[SOGGA] LaNiCuSi2, slab cut parallel to the (100) plane, about 8 Å thick (on the ordered crystal's own axes), with Ag for the outermost Cu: density of electronic states g(E) within roughly 0.2 eV on either side of the Fermi level = 0.585 states/eV per atom
[HSE06] CaAu2GaAl(100) slab (space group P4/nmm, tetragonal), 6.5 Å film (remark: doubtful): density of electronic states g(E) within roughly 0.2 eV on either side of the Fermi level = 0.323 states/eV per atom
[r2SCAN] FeNbGe2(100) slab (space group P4/nmm, tetragonal), 7.2 Å film: density of electronic states g(E) within roughly 0.2 eV on either side of the Fermi level = 0.516 states/eV per atom, DOS spin polarization near E_F = -7.79 %, largest local magnetic moment (spin contribution) = 2.972 μ_B
[PBEsol] WNiSi (space group Pnma), (001) surface, 6.9 Å film: density of electronic states g(E) within roughly 0.2 eV on either side of the Fermi level = 0.555 states/eV per atom
[LDA] Mo2VSe6 (space group Cm, monoclinic): density of electronic states g(E) within roughly 0.2 eV on either side of the Fermi level = 0.435 states/eV per atom, DOS spin polarization near E_F = -7.26 %, largest local magnetic moment (spin contribution) = 0.492 μ_B
[PBEsol] CsCl-type ScPt(110) slab, 6.9 Å film: density of electronic states g(E) within roughly 0.2 eV on either side of the Fermi level = 0.670 states/eV per atom
[LDA] Ru2Co2NiAl5 (space group R-3m, rhombohedral): density of electronic states g(E) within roughly 0.2 eV on either side of the Fermi level = 0.208 states/eV per atom
[PBEsol] YPdBC, slab cut parallel to the (100) plane, about 9 Å thick (on the ordered crystal's own axes), with Pt for the outermost Pd: density of electronic states g(E) within roughly 0.2 eV on either side of the Fermi level = 0.262 states/eV per atom
[r2SCAN+SOC] VPdS2(11-20) slab (space group P-6m2, hexagonal), 4.6 Å film: density of electronic states g(E) within roughly 0.2 eV on either side of the Fermi level = 0.780 states/eV per atom
[LDA] Co2Pt2NiAl(110) slab (space group P4mm, tetragonal), 5.7 Å film: density of electronic states g(E) within roughly 0.2 eV on either side of the Fermi level = 1.435 states/eV per atom, DOS spin polarization near E_F = -57.46 %, largest local magnetic moment (spin contribution) = 1.997 μ_B
[HSE06] MnCo2Ga3(110) slab (space group P4/mmm, tetragonal), 5.9 Å film: density of electronic states g(E) within roughly 0.2 eV on either side of the Fermi level = 0.167 states/eV per atom, DOS spin polarization near E_F = 22.64 %, largest local magnetic moment (spin contribution) = 4.084 μ_B
[PBEsol] HfTi2C (space group Cmmm), (100) surface, 9.2 Å film: density of electronic states g(E) within roughly 0.2 eV on either side of the Fermi level = 1.083 states/eV per atom
[MS0] TaAlSi, slab cut parallel to the (0001) plane, about 11 Å thick, with Ga for the outermost Al (remark: doubtful: the average over energy may be far from the value at the Fermi level itself, and can even change the other way): density of electronic states g(E) within roughly 0.2 eV on either side of the Fermi level = 0.468 states/eV per atom
[r2SCAN] YTi2S4I(101) slab (space group P4/mmm, tetragonal), 8.3 Å film (remark: doubtful: the cells may differ in a second way, such as a distortion that only some of them made, so their differences needn't come from the stated change): density of electronic states g(E) within roughly 0.2 eV on either side of the Fermi level = 0.573 states/eV per atom
[HSE06] PtCu4(110) slab (space group I4/mmm, tetragonal), 3.9 Å film (remark: doubtful): density of electronic states g(E) within roughly 0.2 eV on either side of the Fermi level = 0.259 states/eV per atom
[PBEsol] LaAuInGa2, slab cut parallel to the (100) plane, about 9 Å thick ({100} on the underlying tetragonal axes), with Sn for the outermost Ga: density of electronic states g(E) within roughly 0.2 eV on either side of the Fermi level = 0.416 states/eV per atom
[r2SCAN] IrBiO4, slab cut parallel to the (001) plane, about 7 Å thick (on the ordered crystal's own axes): density of electronic states g(E) within roughly 0.2 eV on either side of the Fermi level = 0.592 states/eV per atom
[r2SCAN] Rh5Ni4 (space group I4/mmm), (101) surface, 6.6 Å film: density of electronic states g(E) within roughly 0.2 eV on either side of the Fermi level = 1.325 states/eV per atom, DOS spin polarization near E_F = -32.08 %, largest local magnetic moment (spin contribution) = 1.002 μ_B
[MS1] RuB (ruthenium monoboride), slab cut parallel to the (11-20) plane, about 7 Å thick, with Os for the outermost Ru: density of electronic states g(E) within roughly 0.2 eV on either side of the Fermi level = 0.551 states/eV per atom
[PBEsol] TiNi2Cu(001) slab (space group Pmmn, orthorhombic), 13.1 Å film: density of electronic states g(E) within roughly 0.2 eV on either side of the Fermi level = 0.620 states/eV per atom
[PBEsol] BaSr4Zn(110) slab (space group P4/mmm, tetragonal), 8.5 Å film (remark: doubtful): density of electronic states g(E) within roughly 0.2 eV on either side of the Fermi level = 1.266 states/eV per atom
[PBEsol] In2GeSTe2 (space group P3m1), (11-20) surface, 8.3 Å film: density of electronic states g(E) within roughly 0.2 eV on either side of the Fermi level = 0.298 states/eV per atom
[PBEsol] Co3PdNi2(11-20) slab (space group P3m1, trigonal), 7.6 Å film: density of electronic states g(E) within roughly 0.2 eV on either side of the Fermi level = 1.147 states/eV per atom, DOS spin polarization near E_F = -74.80 %, largest local magnetic moment (spin contribution) = 1.992 μ_B
[r2SCAN] AgCu5Zn4 (space group P4/mmm), (110) surface, 8.3 Å film (remark: doubtful: the cells may differ in a second way, such as a distortion that only some of them made, so their differences needn't come from the stated change): density of electronic states g(E) within roughly 0.2 eV on either side of the Fermi level = 0.332 states/eV per atom